Simulation summary

- HfSc<sub>3</sub>C<sub>2</sub>Sb<sub>2</sub> (P3m1): r2SCAN+SOC density of states within about 0.4 eV of the Fermi level 0.431 states/eV per atom
- intermetallic Pd<sub>3</sub>Al (P4/mbm), Zn on the Al site, on 1 of 8 sublattice sites: HISS density of states within about 0.4 eV of the Fermi level 0.286 states/eV per atom
- intermetallic IrCo<sub>2</sub>Ni (I-4m2): r2SCAN+rVV10 density of states within about 0.4 eV of the Fermi level 0.782 states/eV per atom, spin polarisation near the Fermi level -43.13 %, largest spin moment on one atom 2.067 μB
- iron germanide (Fe<sub>2</sub>Ge) (P-62m): r2SCAN (remark: doubtful: the cell's symmetry or starting geometry may have kept it from a lower structure) density of states within about 0.4 eV of the Fermi level 0.534 states/eV per atom, spin polarisation near the Fermi level -53.83 %, largest spin moment on one atom 2.666 μB